Computed values

Within hybrid DFT (HSE06), rhombohedral AcCd2BiO6 (R3) (-3.6% equibiaxial strain in (0001)) is found to have a length of lattice vector a of 5.626 Å, a c of 16.17 Å, a D_calc of 8.508 g/cc, an average nearest-neighbor distance ⟨d_NN⟩ of 2.145 Å, a smallest first-neighbour distance of actinium of 2.382 Å and a maximum distance from Ac to its first-shell neighbors of 2.574 Å.
orthorhombic Cu4CdHgBr8 (Amm2) was studied in hybrid DFT (HSE06), where its calculated energy gap equals 1.89 eV.
antiperovskite Sc3InN (Pm-3m) (+1% uniaxial strain along [001]) was studied in AM05, where its N(E) within ~0.2 eV of E_F equals 0.491 states/eV per atom.
monoclinic Mg2V3O8 (C2/m) (+1.5% equibiaxial strain in (001)) was studied in WC, where its calculated energy gap equals 0.00 eV.
Within MACE-MPA-0 (machine-learned potential), tetragonal Au5Cu3 (I4mm) is found to have a volume per atom of 15.9 Å3/atom.
Within DFT (PBEsol), tetragonal Mn2IrRu2PtAl2 (P-4m2) (using the Mn2IrCo2PtAl2 cell parameters) is found to have an aggregate shear-wave velocity V_S of 3.255 km s⁻¹ and a Debye temperature from elastic constants of 465.1 K.
Within hybrid DFT (HSE06), orthorhombic UVC2 (Pnma) is found to have a N(E) within ~0.4 eV of E_F of 0.537 states/eV per atom.
monoclinic Al2SeSCl2 (Pm) (under uniaxial strain of +1.2% in the [010] direction) was studied in PET-OMAD-S+D3(BJ) (machine-learned potential), where its elastic strain energy equals 0.751 meV per atom and its uniaxial tensile stress (negative in compression) equals 0.830 GPa.
Within hybrid DFT (HSE06), monoclinic Fe2Pt2PdMn2Ni (C2/m) (remark: doubtful: it relaxed to a cell whose proportions differ from the given one's by over 8%) is found to have a bulk modulus B_0 of 147 GPa.
Within DFT (r2SCAN), hexagonal CrMoRu6 (P-6m2) is found to have a length of lattice vector a of 5.415 Å, a c of 4.263 Å, a D_calc of 11.57 g/cc, an average nearest-neighbor distance ⟨d_NN⟩ of 2.634 Å, a smallest first-neighbour distance of molybdenum of 2.649 Å and a maximum distance from Mo to its first-shell neighbors of 2.708 Å.
rhombohedral CuInSn2O6 (R3) (under uniaxial strain of -3% in the [0001] direction) was studied in hybrid DFT (HSE06) (remark: doubtful), where its calculated E_g (direct) equals 0.445 eV.
BeOsSi (I4mm) was studied in SevenNet-l3i5+D3(BJ) (machine-learned potential), where its Hill shear modulus equals 76.95 GPa, its VRH Young's modulus equals 212.2 GPa, its second-order elastic constant C11 equals 361.7 GPa, its second-order elastic constant C12 equals 267.3 GPa, its second-order elastic constant C13 equals 207.2 GPa and its second-order elastic constant C33 equals 549.5 GPa.
tetragonal carbon disulfide (P42/mnm) (at 2 GPa) was studied in HSE03, where its calculated energy gap equals 3.13 eV.
orthorhombic ordered TaGa0.75Al0.25 (Pmm2) was studied in PET-OMat-S (machine-learned potential), where its formation energy per atom equals -0.17 eV per atom.
orthorhombic AgHgF5 (Immm) was studied in DFT (r2SCAN), where its volume per atom equals 16.4 Å3/atom.
monoclinic C2H12Tl2N2 (P21/c) was studied in MVS (remark: doubtful), where its electron band mass equals 1.20 m_0.